DFT results

HSE06 run on Cd₃In₃P₃SeS₂ [Cm, No. 8] finished: avg. distance from S to its 4 NNs = 2.569 Å, avg. distance from Se to its 4 NNs = 2.663 Å
r2SCAN+D3(BJ) run on Zn2TeS [P1] finished: avg. distance from S to its 4 NNs = 2.369 Å
HSE06 run on Cd₅ZnTeS₃Se₂ [Cm, No. 8] finished: avg. distance from S to its 4 NNs = 2.534 Å, avg. distance from Te to its 4 NNs = 2.775 Å
r²SCAN run on Sc₂S₃ [C2/c, No. 15] finished: avg. distance from S to its 4 NNs = 2.578 Å
HSE06 run on Cd₅ZnTe₂S₂Se₂ [Cm, No. 8] finished: avg. distance from S to its 4 NNs = 2.541 Å, avg. distance from Te to its 4 NNs = 2.788 Å
r²SCAN run on Cu₂CdGeTeSSe₂ [Cm, No. 8] finished: avg. distance from S to its 4 NNs = 2.348 Å, avg. distance from Te to its 4 NNs = 2.639 Å
r²SCAN run on Ag₂HgSnSeS₃ [Cm, No. 8] finished: avg. distance from S to its 4 NNs = 2.524 Å, avg. distance from Se to its 4 NNs = 2.647 Å
r²SCAN run on Y₄Te₃Se₃S [C2, No. 5] finished: avg. distance from S to its 4 NNs = 2.770 Å, avg. distance from Se to its 4 NNs = 2.841 Å
r²SCAN run on Hg₃ZnSeSTe₂ [Amm2, No. 38] finished: avg. distance from S to its 4 NNs = 2.591 Å
r²SCAN run on Cu2HgIn2SeS4 [Cm] finished: avg. distance from S to its 4 NNs = 2.446 Å, avg. distance from Se to its 4 NNs = 2.531 Å
HSE06 run on Ac₄SeS₃Te₂ [Cm, No. 8] finished: avg. distance from S to its 4 NNs = 2.959 Å, avg. distance from Se to its 4 NNs = 3.009 Å
HSE06 run on Cu₄Zn₂Si₂Se₇S [Pm, No. 6] finished: avg. distance from S to its 4 NNs = 2.284 Å, avg. distance from Se to its 4 NNs = 2.414 Å
HSE06 run on Li₂Ga₂SeS₃ [C2, No. 5] finished: avg. distance from S to its 4 NNs = 2.363 Å, avg. distance from Se to its 4 NNs = 2.468 Å
r²SCAN run on Cu₂HgIn₂Se₄S [Cm, No. 8] finished: avg. distance from S to its 4 NNs = 2.408 Å, avg. distance from Se to its 4 NNs = 2.564 Å